Computed values

Crystal; Symmetry; System; Method; Remark; Result
amorphous 1:3:6 indium-gallium-zinc oxide; -; O atom (bonded to 1 Ga and 2 Zn at 1.78 to 2.31 Å), no defects, quench #6; r²SCAN with semicore states; "such values missed their lab check; a learned potential made the glass; the sign means little, as η is near 1"; nuclear quadrupole coupling constant C_Q of ¹⁷O 4.37 MHz
F/AlN(0001) at θ = 0.75 F per surface Al; -; Zr atom (bonded to 4 Cl, and to 2 F of the surface) of intact adsorbed ZrCl4, at a coverage of 1.00/nm²; HSE06 ΔSCF on r²SCAN+rVV10 geometries; "not checked against measurements; the slab has an unscreened polarization field; a bond of the surface opens; less sure for a transition metal in a compound"; Zr 3d5/2 XPS peak shift in binding energy, referenced to Zr with 4 bonded Cl neighbours in ZrCl4 vapour -0.09 eV
c-silicon; -; cobalt at an interstitial site (Co_i), charge 0, spin 1/2, about D3d symmetry, nucleus: Si with 4 Si at 2.36 to 2.37 Å, 3.52 Å from the atom with the most spin, mean of 2 alike; PBEsol on HSE06 geometries; "not HSE06's ground state; another electronic state than HSE06's; not a gapped ground state in this method; the isotropic part lacks core polarization"; "²⁹Si isotropic hyperfine coupling constant -0.32 MHz; axial component b of the ²⁹Si hyperfine tensor (A∥ = a + 2b) -0.08 MHz"
amorphous InGaZnO4 of low density (4.75 g/cm³); -; "O atom (bonded to 2 In and 1 Zn; 3.79 Å from the defect) at an O vacancy holding two H (charge 0; as two H on metals; the missing O was bonded to 2 In, 1 Ga and 1 Zn; nearest metals In at 2.0 Å, Ga at 2.3 Å, Zn at 2.6 Å, In at 2.6 Å and Zn at 3.5 Å)"; LAK on r²SCAN geometries; "such values missed their lab check; a learned potential made the glass; includes a lasting rearrangement of the glass"; nuclear quadrupole coupling constant C_Q of ¹⁷O 4.46 MHz
a-GaZnO (Ga:Zn = 1:2); -; "Ga atom (bonded to 5 O and 1 H; to 5 O without the defect; 1.72 Å from the defect) at interstitial H (charge -1; as H on metal; nearest metals Zn at 1.7 Å, Ga at 1.7 Å, Zn at 2.7 Å, Zn at 3.0 Å and Zn at 3.1 Å)"; r2SCAN; "such values missed their lab check; a learned potential made the glass; usually not the lowest form at this charge"; "quadrupole interaction constant C_Q of the ⁷¹Ga nucleus 15.9 MHz; quadrupolar asymmetry parameter η_Q 0.70"
a-GaZnO (Ga:Zn = 1:1); -; O atom (bonded to 2 Ga and 1 Zn at 1.83 to 2.03 Å) (the higher in coupling of 2 such), no defects, quench #6; LAK on r²SCAN geometries; "such values missed their lab check; a learned potential made the glass"; nuclear quadrupole coupling constant C_Q of ¹⁷O 4.92 MHz
a-InGaO (In:Ga = 1:1); -; metal with a share of the trapped electrons at an O vacancy (charge 0); LAK on r²SCAN geometries; "such values missed their lab check, which had only other elements; a learned potential made the glass; some sites may ionize in a larger cell; some sites aren't minima in HSE06; some sites include a lasting rearrangement of the glass"; ¹¹⁵In NMR quadrupolar coupling magnitude abs(C_Q), averaged over the 7 sites with 5 In–O bonds each 205 MHz
cubic cobalt (Co); Fm-3m; sulfur at an interstitial site (S_i), FM, ground-state site, S–Co CN = 6, μ_S from H2S less the released H2; r²SCAN on rescaled RPBE geometries; "not checked against measurements; this functional tends to overestimate metals' moments"; "solution energy without ZPE correction 3.21 eV; ZPE-corrected solution energy (ZPE from RPBE) 3.15 eV"
amorphous SiO2 with one OH group per six Si atoms (Si36O75H6 model); -; reaction Si-O + H2S → Si-SH + H-O of one molecule with one Si-O bond, one bond selected for low E_TS, r = 1.61 Å, CN(attacked Si) = 4 O, CN(leaving O) = 2 Si, θ(Si–O–Si) = 140°; PBE0-D3(BJ) on r²SCAN+rVV10 geometries; the glass is a bond-switching model; "computed band gap at Γ of the host cell before the molecule is added 8.32 eV; computed E_g (supercell, Γ, pre-reaction complex) 6.43 eV; computed Γ-point band gap of the product supercell 6.94 eV"
Ge(100)-(2×1), with one OH and one H on each dimer, and every OH on the same side of the row; -; band of the O-H stretch of OH bonded to Ge (3 modes per cell) at the reacting site before the step O-H* + MoO2Cl2 → O-MoO2Cl* + HCl, 1.3 nm² cell; r²SCAN+rVV10; not checked against measurements; I_IR per cell (E ⊥ surface) 50 km/mol
hexagonal tantalum nitride (TaN); P-62m; Cd impurity, chemical-potential range limited by precipitation of the pure elements or by vacancies forming spontaneously, without other compounds as competing phases; r2SCAN; "not checked against measurements; may not be converged with the cell's size; this route is in doubt"; "equilibrium interstitial diffusion activation energy Q in the Ta-rich limit, measured from its lowest-energy site 10.06 eV; equilibrium interstitial diffusion activation energy Q in the N-rich limit, measured from its lowest-energy site 12.76 eV"
single Ti adatom on clean α-Al2O3(0001); -; -; HSE06+D3(BJ)//r²SCAN+rVV10; the same calculation in r2SCAN+rVV10 missed its lab check on metal adatoms; energy change on adsorbing an isolated atom on the surface (negative if bound) -3.369 eV